Calculated properties

baddeleyite (ZrO₂), (Sc_Zr + Hᵢ) complex, charge -1, spin 1/2, about C1 symmetry, nucleus: Zr with 7 O at 2.13 to 2.26 Å, with the most spin by r2SCAN on HSE06 geometries (remark: not checked against measurements; this charge is never the stable one) -> ⁹¹Zr nuclear quadrupole coupling constant (NQCC) -27.8 MHz
HfZrO₄ (Pc, No. 7), Rh_Hf center, polar orthorhombic phase, Hf and Zr in alternate (001) planes, charge 0, spin 1/2, about C1 symmetry, nucleus: Zr with 7 O at 2.06 to 2.29 Å, 3.62 Å from the atom with the most spin by PBEsol on HSE06 geometries (remark: not checked against measurements) -> ⁹¹Zr nuclear quadrupole coupling constant (NQCC) 16.2 MHz